DFT results

According to r2SCAN+rVV10, a C atom (in C2H6N; bonded to 3 H and N; one of 2 alike) of the adsorbed product of the step Hf(NMe2)4 → Hf(NMe2)3* + NMe2* on clean W(110) (coverage 0.88 per nm²) (remark: the product may have lower forms) has a bond length C-H of 1.10 Å, a bond length C-N of 1.47 Å and a height above the adsorbate-free surface's top heavy atom of 2.8 Å.

At the r2SCAN+rVV10 level, a C atom (in C2H6ClSi; bonded to 3 H and Si) of reacted SiMe2Cl2 (split into C2H6ClSi (on Ru) and Cl (on Ru)) on clean Ru(0001) (coverage 0.99 per nm²) (remark: other products may be lower) shows a bond length C-H of 1.09 Å, a bond length C-Si of 1.87 Å and a height above the adsorbate-free surface's top heavy atom of 3.6 Å.

At the r2SCAN+rVV10 level, a C atom (in C4H12NSi; bonded to 2 H, N and C; one of 2 alike) of reacted SiH3(NEt2) (split into C4H12NSi (on Al and O) and H (on Al)) on pristine (0001) facet of α-phase Al<sub>2</sub>O<sub>3</sub> (coverage 0.73 per nm²) (remark: other products may be lower) shows a bond length C-H of 1.09 Å, a bond length C-N of 1.50 Å, a bond length C-C of 1.52 Å and a height above the adsorbate-free surface's top heavy atom of 2.8 Å.

At the r2SCAN+rVV10 level, a C atom (bonded to 3 H and C) of gaseous propionic acid (EtCOOH) (isolated molecule) shows a bond length C-H of 1.09 Å and a bond length C-C of 1.52 Å.

According to r2SCAN+rVV10, a C atom (in CH3Cl2Si; bonded to 3 H and Si) of reacted SiMeCl3 (split into CH3Cl2Si (on Ir and O) and Cl (on Ir)) on Ir(111) slab with a p(2×2) array of O adatoms in threefold fcc positions (¼ monolayer) (coverage 0.98 per nm²) (remark: other products may be lower) has a bond length C-H of 1.09 Å, a bond length C-Si of 1.84 Å and a height above the adsorbate-free surface's top heavy atom of 2.6 Å.

According to r2SCAN+rVV10, a C atom (in CH3; bonded to 3 H, and to Si of the surface) of reacted AlMe2Cl (split into CH3AlClF (with F from the slab, on F) and CH3 (on Si)) on fluorine-passivated Si(100)-2×1 surface with a single F on every dimer atom (coverage 0.85 per nm²) (remark: other products may be lower) has a bond length C-H of 1.09 Å, a bond length C-Si (to the surface) of 1.88 Å and a height above the adsorbate-free surface's top heavy atom of 0.3 Å.

At the r2SCAN+rVV10 level, a C atom (in CH3S; bonded to 3 H and S; one of 2 alike) of reacted Me2S2 (split into 2 × CH3S (on Cu)) on clean Cu(111) (coverage 1.14 per nm²) (remark: other products may be lower) shows a bond length C-H of 1.09 Å, a bond length C-S of 1.84 Å and a height above the adsorbate-free surface's top heavy atom of 3.0 Å.

At the r2SCAN+rVV10 level, a C atom (in CH3S; bonded to 3 H and S) of reacted MeSH (split into CH3S (on Mo) and H (on Mo)) on Mo(110) with half a monolayer of O adsorbed at three-fold hollows in a (2×1) pattern (coverage 0.89 per nm²) (remark: other products may be lower) shows a bond length C-H of 1.09 Å, a bond length C-S of 1.83 Å and a height above the adsorbate-free surface's top heavy atom of 2.3 Å.

According to r2SCAN+rVV10, a C atom (bonded to H and 2 C; one of 3 alike) of gaseous tris(acetylacetonato)iridium (Ir(acac)3) (isolated molecule) has a bond length C-H of 1.08 Å and a bond length C-C of 1.40 Å.

At the r2SCAN+rVV10 level, a C atom (in C5H5Co; bonded to H, 2 C and Co; one of 5 alike) of reacted CoCp(CO)2 (split into C5H5Co (on Si and Ti), CO (on Ti) and CO (on Si and Ti)) on bare C54-phase TiSi<sub>2</sub>(001) (coverage 0.64 per nm²) (remark: the thin slab distorts; the surface is metastable, as it has a lower form; other products may be lower) shows a bond length C-H of 1.08 Å, a shortest bond length C-C of 1.42 Å, a longest bond length C-C of 1.43 Å, a bond length C-Co of 2.08 Å and a height above the adsorbate-free surface's top heavy atom of 3.1 Å.

At the r2SCAN+rVV10 level, a C atom (bonded to 2 H, C and Al; C-C 1.54 Å, C-Al 2.01 Å) of intact adsorbed AlEt3 on hydroxylated (-111) surface of monoclinic HfO<sub>2</sub> with 2.3 terminal and 2.3 bridging OH groups per nm² (coverage 0.76 per nm²) (remark: a bond of the surface opens) shows a bond length C-H of 1.10 Å and a height above the adsorbate-free surface's top heavy atom of 1.0 Å.

According to r2SCAN+rVV10, a C atom (in C12H31MoN4; bonded to 3 H and C; one of 6 alike) of reacted Mo(NtBu)2(NMe2)2 (turned into C12H31MoN4 (with H from the slab, on O)) on amorphous SiO<sub>2</sub> surface at a coverage of 4.1 OH per nm² (coverage 0.34 per nm²) (remark: one small patch, and a learned potential made the glass; the surface is metastable, as it has a lower form; other products may be lower) has a bond length C-H of 1.09 Å, a bond length C-C of 1.53 Å and a height above the adsorbate-free surface's top heavy atom of 4.1 Å.

At the r2SCAN+rVV10 level, a C atom (in C3H7ClSi; bonded to 3 H and C) of reacted Si(nPr)Cl3 (split into C3H7ClSi (on Co) and 2 × Cl (on Co)) on clean Co(0001) (coverage 1.19 per nm²) (remark: other products may be lower) shows a bond length C-H of 1.09 Å, a bond length C-C of 1.52 Å and a height above the adsorbate-free surface's top heavy atom of 5.6 Å.

At the r2SCAN+rVV10 level, a C atom (in C5H5Mg; bonded to H and 2 C, and to Zn of the surface) of reacted MgCp2 (split into C5H5Mg (on O and Zn) and C5H5 (on In)) on bare amorphous InGaZnO4 (coverage 0.86 per nm²) (remark: one small patch, and a learned potential made the glass; other products may be lower) shows a bond length C-H of 1.09 Å, a bond length C-C of 1.44 Å, a bond length C-Zn (to the surface) of 2.15 Å and a height above the adsorbate-free surface's top heavy atom of 0.5 Å.

At the r2SCAN+rVV10 level, a C atom (bonded to H and 2 C, and to Ni of the surface) of intact adsorbed hexafluoroacetylacetone (enol) on bare NiAl(110) (coverage 1.08 per nm²) shows a bond length C-H of 1.09 Å, a shortest bond length C-C of 1.43 Å, a longest bond length C-C of 1.48 Å, a bond length C-Ni (to the surface) of 2.07 Å and a height above the adsorbate-free surface's top heavy atom of 1.9 Å.

According to r2SCAN+rVV10, a C atom (in C4H12NSi; bonded to 3 H and C; one of 2 alike) of reacted SiH3(NEt2) (split into C4H12NSi (on Co and Si) and H (on Co and Si)) on clean CoSi<sub>2</sub>(111) surface with Si–Co–Si trilayer termination (coverage 0.91 per nm²) (remark: other products may be lower) has a bond length C-H of 1.09 Å, a bond length C-C of 1.51 Å and a height above the adsorbate-free surface's top heavy atom of 3.1 Å.

At the r2SCAN+rVV10 level, a C atom (bonded to 3 H and C; the 3rd highest in binding energy of 3 such; one of 2 alike) of gaseous di-sec-butylamine (HNsBu2) (isolated molecule) shows a bond length C-H of 1.09 Å and a bond length C-C of 1.52 Å.

At the r2SCAN+rVV10 level, a C atom (in C8H12Pt; bonded to 3 H and Pt) of reacted Pt(MeCp)Me3 (split into C8H12Pt (on Al and Ru), CH3 (on Al and Ru) and H (on Ru)) on clean (110) surface of RuAl (coverage 1.00 per nm²) (remark: other products may be lower) shows a bond length C-H of 1.09 Å, a bond length C-Pt of 2.10 Å and a height above the adsorbate-free surface's top heavy atom of 3.8 Å.

At the r2SCAN+rVV10 level, a C atom (in C3H5O2; bonded to 2 H and 2 C) of reacted EtCOOH (split into C3H5O2 (on Ti) and H (on Ti)) on clean (100) surface of TiN (coverage 0.86 per nm²) (remark: other products may be lower) shows a bond length C-H of 1.09 Å, a shortest bond length C-C of 1.51 Å, a longest bond length C-C of 1.52 Å and a height above the adsorbate-free surface's top heavy atom of 4.1 Å.

According to r2SCAN+rVV10, a C atom (in C8H13Pt; bonded to 3 H and Pt; C-Pt 2.07 Å) of reacted Pt(MeCp)Me3 (split into C8H13Pt (on Si) and CH3 (on Si)) on bare NiSi(010), in the setting Pnma, whose b is the shortest axis (coverage 0.89 per nm²) (remark: the thin slab distorts; the surface is metastable, as it has a lower form; other products may be lower) has a bond length C-H of 1.09 Å and a height above the adsorbate-free surface's top heavy atom of 2.9 Å.

According to r2SCAN+rVV10, a C atom (in C4H10AlO; bonded to 3 H and C; one of 2 alike) of the adsorbed product of the step N-H* + AlMe2(OiPr) → N-AlMe(OiPr)* + CH4 on AlN(10-10) with one NH<sub>2</sub> on each surface Al atom and one H on each surface N atom (coverage 1.08 per nm²) (remark: the product may have lower forms) has a bond length C-H of 1.09 Å, a bond length C-C of 1.52 Å and a height above the adsorbate-free surface's top heavy atom of 2.3 Å.

At the r2SCAN+rVV10 level, a C atom (bonded to 3 H and C; one of 6 alike) of gaseous 1,4-di-tert-butyl-1,4-diazabutadiene (tBu-dad) (isolated molecule) shows a bond length C-H of 1.09 Å and a bond length C-C of 1.53 Å.

At the r2SCAN+rVV10 level, a C atom (in C4H10AlO; bonded to H, O and 2 C) of reacted AlMe2(OiPr) (split into C4H10AlO (on Rh) and CH3 (on Rh)) on clean Rh(111) (coverage 1.01 per nm²) (remark: other products may be lower) shows a bond length C-H of 1.10 Å, a bond length C-O of 1.43 Å, a bond length C-C of 1.51 Å and a height above the adsorbate-free surface's top heavy atom of 3.3 Å.

At the r2SCAN+rVV10 level, a C atom (bonded to H and 2 C) of intact adsorbed aniline on pristine β-Si<sub>3</sub>N<sub>4</sub>(0001) (coverage 0.67 per nm²) (remark: the surface is metastable, as it has a lower form) shows a bond length C-H of 1.08 Å, a shortest bond length C-C of 1.34 Å, a longest bond length C-C of 1.47 Å and a height above the adsorbate-free surface's top heavy atom of 1.7 Å.

At the r2SCAN+rVV10 level, a C atom (bonded to 3 H and Si; one of 6 alike) of intact adsorbed SiMe3(NHSiMe3) on hydroxylated monoclinic ZrO<sub>2</sub>(-111) surface (4.5 bridging OH/nm²) (coverage 0.75 per nm²) (remark: a bond of the surface opens) shows a bond length C-H of 1.09 Å, a bond length C-Si of 1.88 Å and a height above the adsorbate-free surface's top heavy atom of 3.8 Å.

According to r2SCAN+rVV10, a C atom (bonded to 3 H and C) of gaseous trichloro(propyl)silane (Si(nPr)Cl3) (isolated molecule) has a bond length C-H of 1.09 Å and a bond length C-C of 1.52 Å.

At the r2SCAN+rVV10 level, a C atom (in C2H6GaO; bonded to 2 H, C and Ga) of the adsorbed product of the step O-GaEt2* + H2O → O-GaEt(OH)* + C2H6 (earlier: GaEt3 binds at O-H and loses Et as C2H6) on hydroxylated wurtzite ZnO(0001) (5.6 bridging OH/nm²) (coverage 0.92 per nm²) (remark: the slab has an unscreened polarization field; the product may have lower forms) shows a bond length C-H of 1.09 Å, a bond length C-C of 1.53 Å, a bond length C-Ga of 1.96 Å and a height above the adsorbate-free surface's top heavy atom of 3.2 Å.

According to r2SCAN+rVV10, a C atom (bonded to 3 H and C; C-C 1.52 Å; one of 2 alike) of gaseous N,N'-diisopropyl-N'',N''-dimethylguanidine (Hguan) (isolated molecule) has a bond length C-H of 1.09 Å.